According to BLYP, Ag2GaVTe4 (I-4) has a maximum atom-resolved spin moment of 2.071 Bohr magnetons.